DFT results

- Ga2Se3 (digallium triselenide) [I41md]: DFT (r2SCAN) lattice constant a 7.121 Å, lattice constant c 11.11 Å, density 4.439 g/cm³, mean distance to the nearest neighbour 2.383 Å, shortest distance from Se to its first shell of neighbours 2.359 Å, longest distance from Se to its first shell of neighbours 2.472 Å
- ordered Ba0.5Ca0.5As [P-6m2], +1% strain applied along the [1-100] axis: hybrid DFT (HSE06) lattice constant a 4.811 Å, lattice constant c 6.359 Å, density 4.292 g/cm³, mean distance to the nearest neighbour 2.863 Å, shortest distance from As to its first shell of neighbours 2.526 Å, longest distance from As to its first shell of neighbours 2.526 Å
- W3MoS4Te4 [P3m1], (0001) plane strained biaxially by -2%: r2SCAN+D3(BJ) lattice constant a 3.272 Å, lattice constant c 26.85 Å, density 8.579 g/cm³, mean distance to the nearest neighbour 2.531 Å, shortest distance from S to its first shell of neighbours 2.407 Å, longest distance from S to its first shell of neighbours 2.429 Å
- Ca3ZnAl3Ge2 [P-62m]: DFT (r2SCAN) lattice constant a 7.024 Å, lattice constant c 4.380 Å, density 3.655 g/cm³, mean distance to the nearest neighbour 2.808 Å